DFT results

Calculations on Sr2AlNbO6 (space group Fm-3m) with r2SCAN+D3 yield a high-frequency relative permittivity of 4.24.